{"compound": "C diffusion in bulk Mo", "method": "DFT-r2SCAN", "remark": "this method missed its lab check", "E(substitutional C) − E(most stable C state there) [eV]": 1.39, "ΔE(C_i) relative to the most stable C state there [eV]": 0.00}
{"compound": "C diffusion along the coincidence interface of Mo(110) with two sheets of graphene", "system": "surface cell ratio 16:22, relative rotation 6.2°, residual graphene strain -0.1% / -2.6%", "method": "rev-vdW-DF2", "remark": "the same calculation in r2SCAN missed its lab check; an idealized interface", "E(substitutional C) − E(most stable C state there) [eV]": 1.18}
{"compound": "C diffusion along the Σ5 (210)[001] symmetric tilt grain boundary in fcc Ir", "method": "RPBE", "remark": "the same calculation in r2SCAN missed its lab check", "E(substitutional C) − E(most stable C state there) [eV]": 0.38, "ΔE(C_i) relative to the most stable C state there [eV]": 0.00}
{"compound": "C diffusion along the coincidence interface of Cu(111) with bcc Ta(110)", "system": "14:10 surface unit cells, twist angle 10.2°, in-plane strain in Ta of 3.1% and -2.7%", "method": "DFT-PBEsol", "remark": "the same calculation in r2SCAN missed its lab check; an idealized interface", "E(substitutional C) − E(most stable C state there) [eV]": 0.43}